compound & symmetry & theory & result & lab value \\
\hline
La2Ni6Zn11 & R-3m & r2SCAN & maximum local moment m_max 0.11 Bohr magnetons; saturation magnetization 0.04 T; magnitude of the spin polarisation P at the Fermi energy 9 %; energy change from FM to the most stable non-FM ordering 1 meV per magnetic atom & - \\
tetragonal zirconium oxide (ZrO₂) & P4₂/nmc, No. 137 & evGW0 & theoretical E_g 6.31 eV & band gap 5.8 eV (tetragonal) \\
cubic Cs₃SbS₃ & P2₁3, No. 198 & HSEsol & theoretical lowest direct bandgap 3.54 eV; theoretical energy gap including spin-orbit interaction 3.43 eV; crystallographic density D_x 3.85 g cm⁻³; E_compound − E_competing phases -82 meV per atom & - \\
CsNb2O4 & Pmm2 & r2SCAN & volume 16.1 Å3/atom & - \\
orthorhombic AgHgSBr & P2₁2₁2₁, No. 19 & HSE06 & theoretical E_g 2.36 eV & - \\
rhombohedral cesium lead fluoride (CsPbF₃) & R3c, No. 161 & r2SCAN & crystallographic density D_x 5.98 g cm⁻³; E_compound − E_competing phases -15 meV per atom; E_coh per atom 3.93 eV/atom & CsPbF3 (Pm-3m): density 6 g/cm³ \\
orthorhombic K₃Sn₅Cl₃F₁₀ & Cmcm, No. 63 & r2SCAN+rVV10 & enthalpy of formation -2.42 eV/atom & - \\
K2NiF4 & I4/mmm & HSE06 & theoretical lowest direct bandgap 6.35 eV; crystallographic density D_x 3.31 g cm⁻³ & - \\
orthorhombic cesium sodium aluminum phosphide (Cs₂NaAlP₂) & Ibam, No. 72 & r2SCAN & enthalpy of formation -0.70 eV/atom & - \\
monoclinic copper beryllium aluminum selenide (CuBe₂AlSe₄) & Pc, No. 7 & r2SCAN & crystallographic density D_x 4.56 g cm⁻³; E_compound − E_competing phases 20 meV per atom; E_coh per atom 3.98 eV/atom & - \\
orthorhombic cesium copper hafnium telluride (Cs₂Cu₂HfTe₄) & C222, No. 21 & HSE06 & theoretical E_g 1.98 eV & - \\
monoclinic TlRaLaCuO₅ & P2₁, No. 4 & r2SCAN & E_compound − E_competing phases 21 meV per atom & - \\